Formula	Symmetry	Case	Theory	Remark	Result
the gas-phase dissociative ionization e⁻ + In(O)Me → InMe⁺ + O + 2 e⁻	-	-	PBE0-D3(BJ)//ωB97X-D3(BJ)	not checked against measurements	thermochemical onset at 0 K 10.58 eV
ferroelectric orthorhombic HfO2	-	Be interstitial, in the most stable geometry along its diffusion pathway	PBEsol	not checked against measurements	relaxation volume for q = +2, E_F at the VBM 3.7 Å^3; relaxation volume for q = +2, E_F at the CBM 7.4 Å^3
*SiClI2 → *SiI2 + *Cl on C54-TiSi2(111) (Si-terminated)	-	-	r2SCAN+rVV10//rev-vdW-DF2	not checked against measurements	energy of reaction with all species adsorbed separately 0.04 eV
2H-AlN	-	complex formed by a H interstitial and a Mg substitutional on Al, most favourable atomic arrangement for each defect charge	HSE06	not checked against measurements	ΔE^f (q = +1, E_F = E_v, hydrostatic, ΔV/V_0 = -1.5%) 147 meV; ΔE^f (q = +1, E_F = E_v, hydrostatic, ΔV/V_0 = +1.5%) -147 meV; strain-induced shift in formation energy under -2% in-plane biaxial strain on (001), q = +1, E_F = E_VBM 202 meV; strain-induced shift in formation energy under +2% in-plane biaxial strain on (001), q = +1, E_F = E_VBM -215 meV; change in defect formation energy at -1% strain under uniaxial stress along [100] for charge state +1, most favorable orientation, Fermi level at the VBM 18 meV; change in defect formation energy at +1% strain under uniaxial stress along [100] for charge state +1, most favorable orientation, Fermi level at the VBM -61 meV
Cu(111) (clean surface)	-	ordered monolayer of the phosphonic acid C12H27O3P (R-PO(OH)2 → RPO3* + H2, R = dodecyl), grafting density 5.21 molecules/nm², 2 per simulation cell	rev-vdW-DF2	not checked against measurements; includes a rearrangement of the surface; without spin, though the layer may be magnetic	energy change per molecule on reaction of the gas with the uncoated surface (negative if energy is released) -1.16 eV; ΔE_rxn per unit area (vs uncoated surface + gas, negative if exothermic) -6.0 eV/nm²
amorphous In-Ga-Zn oxide (In:Ga:Zn = 1:2:1)	-	In atom (bonded to 6 O; 3.02 Å from the defect) at interstitial H (charge -1; as a hydroxyl; nearest metals Ga at 2.4 Å, In at 2.5 Å, Ga at 2.8 Å, Ga at 2.9 Å and In at 3.0 Å)	r²SCAN	not checked against measurements; a learned potential made the glass; it may ionize in a larger cell; metals trap two of the electrons, and in HSE06 such forms are almost never as stable as charge +1; includes a lasting rearrangement of the glass; without the cell's charged background, about 0.2 eV higher per unit of positive charge; with the core hole its sign may differ	initial-state chemical shift of the In 1s binding energy from its mean in the defect-free film -0.17 eV; initial-state In 1s core-level binding energy shift relative to the same atom in the defect-free structure -0.03 eV
4H-SiC	No. 186	Ni substitutional on Si, at the 2b Wyckoff position with 4 C nearest neighbours, average distance 1.89 Å	DD-RSH-CAM	less sure for a partly filled d or f shell; this method missed its lab check	(1+/0) defect level above the top of the valence band 0.45 eV; (1+/0) defect level below the bottom of the conduction band 2.89 eV; (0/1−) defect level above the top of the valence band 0.77 eV; (0/1−) defect level below the bottom of the conduction band 2.56 eV; (1−/2−) defect level above the top of the valence band 1.94 eV; (1−/2−) defect level below the bottom of the conduction band 1.40 eV
O interstitial defect in amorphous InGaZnO4, cooling rate = 3 K/ps	-	charge -2, as an oxide ion, with O bonded to Ga at 1.94 Å, Ga at 2.05 Å, In at 2.17 Å, In at 2.26 Å	r²SCAN	a learned potential made the glass	highest harmonic vibrational frequency of the defect atoms (host fixed) 558 cm-1; q_Bader of that O -1.32 e